Computed values

Task: estimate the optB88-vdW//r2SCAN+rVV10 result for bis(N,N'-diisopropylacetamidinato)cobalt adsorbed on Ru(0001) (clean surface) (1.57 nm² supercell) (remark: not checked against measurements; the adsorbed molecule has a nearly broken bond).
Answer: adsorption energy for molecular (undissociated) adsorption, negative if favourable -3.79 eV

Q: What does transition-state theory on rev-vdW-DF2//r2SCAN+rVV10 give for the reaction TiI4 → TiI3* + I* at a full inhibitor layer of butanethiol (bound by BuSH → C4H9S* + ½ H2; 6.1 per nm²), less one molecule per cell, on Cu(111) (clean surface) (supercell area 1.48 nm², p_gas = 10 Pa) (remark: not checked against measurements; an inhibitor lifts off the surface, over an unknown barrier; from a constrained structure, not a true saddle; includes a rearrangement of the surface; other bonds change too; the inhibitors move aside, over an unknown barrier; the product can fall back, so it assumes a further step that takes 1 s; the top may be a constrained point on the way into the layer; with estimated vibrations)?
A: The common logarithm of the net per-site reaction rate in s⁻¹ at 250 °C, competition from other reactions ignored is -14.1, the common logarithm of the net per-site reaction rate in s⁻¹ at 400 °C, competition from other reactions ignored is -13.3 and the common logarithm of the net per-site reaction rate in s⁻¹ at 550 °C, competition from other reactions ignored is -13.2.

Q: What does optB88-vdW//r2SCAN+rVV10 give for WCl5 adsorbed on H/O/TiN(111) with a full O layer on the next-layer N sites and an H:O ratio of 1:3, H sitting on O (0.93 nm² supercell) (remark: not checked against measurements; crowded by its periodic images; includes a surface proton's move; the adsorbed molecule is an ion)?
A: The adsorption energy for molecular (undissociated) adsorption, negative if favourable is -1.45 eV.

Task: estimate the transition-state theory on optB88-vdW//r2SCAN+rVV10 result for tetrakis(dimethylamido)hafnium adsorbed on a full inhibitor layer of (dimethylamino)dimethyl(octyl)silane (bound by SiMe2(nOct)(NMe2) + H* → SiC10H23* + C2H7N; 2.8 per nm²), less one molecule per cell, on a-SiO2 (4.1 OH/nm²) (1.45 nm² supercell) (remark: not checked against measurements; a better pose may have been missed; one patch of a glass that a learned potential made; the reference layer relaxed to a lower form; the slab has a lower form; with estimated vibrations).
Answer: activation energy of non-dissociative desorption at 250 °C (Arrhenius) 1.05 eV, base-10 logarithm of the rate constant for desorption of the intact molecule in s⁻¹ at 150 °C 6.6, base-10 logarithm of the rate constant for desorption of the intact molecule in s⁻¹ at 250 °C 9.0 and base-10 logarithm of the rate constant for desorption of the intact molecule in s⁻¹ at 350 °C 10.6

Q: What does transition-state theory on rev-vdW-DF2//r2SCAN+rVV10 give for the reaction O-H* + Mo(cht)(CO)3 → O-Mo(CO)3(cht·H)* (Mo(cht)(CO)3 = tricarbonyl(cycloheptatriene)molybdenum) on a-HfO2 (6.7 OH/nm²) (supercell area 1.19 nm², p_gas = 10 Pa) (remark: this method missed its lab check on sticking probabilities; a higher saddle may lie on the way; a lower path may exist; one patch of a glass that a learned potential made; the product can fall back, so it assumes a further step that takes 1 s; with estimated vibrations)?
A: The common logarithm of the net per-site reaction rate in s⁻¹ at 150 °C, competition from other reactions ignored is -11.5, the common logarithm of the net per-site reaction rate in s⁻¹ at 250 °C, competition from other reactions ignored is -12.3, the common logarithm of the net per-site reaction rate in s⁻¹ at 350 °C, competition from other reactions ignored is -13.0 and the common logarithm of the net per-site reaction rate in s⁻¹ at 450 °C, competition from other reactions ignored is -13.4.

Q: What does r2SCAN+rVV10 give for tricarbonyl(trimethylenemethane)ruthenium adsorbed on a full inhibitor layer of butanal (bound by butanal → C4H7O* + ½ H2; 6.1 per nm²) on Co(0001) (clean surface) (1.47 nm² supercell) (remark: not checked against measurements)?
A: The adsorption energy for molecular (undissociated) adsorption, negative if favourable is -0.37 eV.

Task: estimate the transition-state theory on optB88-vdW//r2SCAN+rVV10 result for the reaction [C8H17S]* + Hf(NMe2)4 → NMe2* + [C8H17S]Hf(NMe2)3 (Hf(NMe2)4 = tetrakis(dimethylamido)hafnium) at a full inhibitor layer of 1-octanethiol (bound by OctSH → C8H17S* + ½ H2; 6.1 per nm²) on W(110) (clean surface) (supercell area 1.48 nm², p_gas = 10 Pa) (remark: not checked against measurements; an inhibitor lifts off the surface, over an unknown barrier; from a constrained structure, not a true saddle; with estimated vibrations).
Answer: Arrhenius activation energy of the surface reaction starting from the adsorbed state at 250 °C 10.74 eV, log10 of the forward rate constant from the adsorbed state (s⁻¹) at 250 °C -95.0 and log10 of the reactive uptake coefficient at 250 °C -108.5

Task: estimate the transition-state theory on optB88-vdW//r2SCAN+rVV10 result for the reaction Ru(EtCp)* + H2 → RuH* + EtCpH on β-Si3N4(0001) with 6.0 OH and 6.0 NH per nm², carrying the product of O-H* + Ru(EtCp)(NC4H4) → O-Ru(EtCp)* + pyrrole (supercell area 1.50 nm², p_gas = 10 Pa) (remark: not checked against measurements; a spin crossing wasn't calculated; other bonds change too; the saddle may be that of another motion; the slab has a lower form; with estimated vibrations).
Answer: common logarithm of the net per-site reaction rate in s⁻¹ at 150 °C, competition from other reactions ignored -40.7, common logarithm of the net per-site reaction rate in s⁻¹ at 250 °C, competition from other reactions ignored -32.4, common logarithm of the net per-site reaction rate in s⁻¹ at 350 °C, competition from other reactions ignored -26.8 and common logarithm of the net per-site reaction rate in s⁻¹ at 450 °C, competition from other reactions ignored -22.7

Q: What does optB88-vdW//r2SCAN+rVV10 give for the reaction [C6H13S]* + MoO2Cl2 → Cl* + [C6H13S]MoO2Cl* at a full inhibitor layer of hexanethiol (bound by HexSH → C6H13S* + ½ H2; 5.9 per nm²) on Mo(110) (clean surface) (1.54 nm² supercell) (remark: not checked against measurements; other bonds change too; the top may be a constrained point on the way into the layer)?
A: The energy of the transition state with respect to the separated reactants is 1.90 eV.

Task: estimate the transition-state theory on ωB97M-V//r2SCAN+rVV10 result for the reaction C4H10O3P* + H2 → BuPO3H2 + H* at a full inhibitor layer of butylphosphonic acid (bound by BuPO3H2 + OH* → PC4H10O3* + H2O; 3.4 per nm²) on amorphous MoO3 with 4.1 OH per nm² (a model of molybdenum's native oxide) (1.46 nm² cell, gas at 10 Pa) (remark: r2SCAN+rVV10 missed its lab check on layers' densities and losses; an upper limit; from a constrained structure, not a true saddle; one patch of a glass that a learned potential made; the reference surface relaxed to a lower form; with estimated vibrations).
Answer: common logarithm of the net per-site reaction rate in s⁻¹ at 150 °C, competition from other reactions ignored -17.4, common logarithm of the net per-site reaction rate in s⁻¹ at 250 °C, competition from other reactions ignored -13.4, common logarithm of the net per-site reaction rate in s⁻¹ at 350 °C, competition from other reactions ignored -10.6 and common logarithm of the net per-site reaction rate in s⁻¹ at 450 °C, competition from other reactions ignored -8.5

Task: estimate the rev-vdW-DF2//r2SCAN+rVV10 result for the reaction [C4H9S]* + Ru(EtCp)2 → EtCp* + [C4H9S]Ru(EtCp) (Ru(EtCp)2 = bis(ethylcyclopentadienyl)ruthenium) at a full inhibitor layer of butanethiol (bound by BuSH + OH* → C4H9S* + H2O; 3.8 per nm²) on amorphous RuO2 film on Ru(0001) bearing 3.8 OH/nm² (model of the native oxide on Ru) (1.57 nm² supercell) (remark: not checked against measurements; its electronic state is in doubt; one patch of a glass that a learned potential made).
Answer: reaction energy from the separated reactants to the separated products 3.30 eV

Task: estimate the r2SCAN+rVV10 result for the reaction C3H9Si* + H2 → C3H10Si + H* at a full inhibitor layer of (dimethylamino)trimethylsilane (bound by SiMe3(NMe2) + H* → SiC3H9* + C2H7N; 2.8 per nm²) on wurtzite-type CoO(0001) surface with a bridging OH coverage of 5.7 nm⁻² (model of the native oxide of Co) (1.40 nm² supercell) (remark: this method missed its lab check on layers' densities and losses).
Answer: energy of the transition state with respect to the separated reactants 1.47 eV, maximum barrier from a local minimum on the reaction path 1.41 eV, ΔE, separated reactants → adsorbed products 0.96 eV, reaction energy from the separated reactants to the separated products 1.72 eV and energy cost of desorbing the volatile by-product 0.75 eV

Task: estimate the r2SCAN+rVV10 result for a full inhibitor layer of bis(dimethylamino)dimethylsilane (bound by SiMe2(NMe2)2 → SiC4H12N* + C2H6N*) on bare cubic TaN(100), distorted (1.54 nm² cell, 1.3 molecules per nm²) (remark: this method missed its lab check on layers' densities and losses; its electronic state is in doubt).
Answer: average reaction energy per molecule -2.61 eV

Task: estimate the r2SCAN+rVV10 result for the reaction O-H* + MoCp2H2 → O-MoH2(C5H5)* + CpH (MoCp2H2 = bis(cyclopentadienyl)dihydridomolybdenum) on amorphous Ta2O5 with 4.7 OH per nm² (1.27 nm² cell) (remark: this method missed its lab check on barriers; one patch of a glass that a learned potential made; the slab has a lower form).
Answer: E_TS − E_IS, with the adsorbed state as initial state (IS) 2.14 eV and energy of the transition state with respect to the separated reactants 0.80 eV

Task: estimate the transition-state theory on r2SCAN+rVV10 result for the reaction O-H* + Hf(NEtMe)4 → O-Hf(NEtMe)3* + HNEtMe (Hf(NEtMe)4 = tetrakis(ethylmethylamido)hafnium) on amorphous InGaZnO4 with 6.9 OH per nm² (2.33 nm² cell, gas at 10 Pa) (remark: not checked against measurements; one patch of a glass that a learned potential made; other bonds change too; the slab has a lower form).
Answer: Arrhenius activation energy for desorption of the gaseous product at 250 °C 0.94 eV, log10 of the prefactor of desorption of the gaseous product in s⁻¹ at 250 °C 18.2 and log10 of the rate coefficient for desorption of the gaseous product in s⁻¹ at 250 °C 9.2